DFT results

rev-vdW-DF2//r2SCAN+rVV10 run on C2H4(ads) on dehydrated amorphous SiO2, 1.4 free OH per 100 Å², strained Si exposed, coverage 0.69 per nm², reacted: 1 of its C on 1 Si, 1 of its C on 1 O, inserted into a surface bond, and in the surface 1 Si-O bond opened (remark: the same calculation in r2SCAN+rVV10 missed its lab check; one small patch, and a learned potential made the glass; the surface is metastable, as it has a lower form; other products may be lower) finished: reactive adsorption energy from the gas (negative if exothermic) = -1.54 eV
ωB97M-V//r2SCAN+rVV10 run on SiH2I2 adsorbed on Si(100)-(2×1), with one Cl on each dimer atom, coverage 0.85 per nm², reacted: split into SiH2ClI (with Cl from the surface, unbound) and I (on Si), 1 I-Si bond opened (remark: not checked against measurements; other products may be lower) finished: reactive adsorption energy from the gas (negative if exothermic) = -0.56 eV